Simulation summary

crystal  space group  system  method  DOS within ~0.2 eV of E_F [states/eV per atom]
ordered Hf0.5Zr0.5C(110) surface  #123  d_slab = 7.0 Å  PW91  0.195